crystal  space group  functional  result
MgCdGe2As4  I-4  hybrid DFT (HSE06)  calculated min. direct gap 1.04 eV
Th$_2$N$_2$Te  I4/mmm  DFT (r2SCAN)  calculated band-gap energy 2.03 eV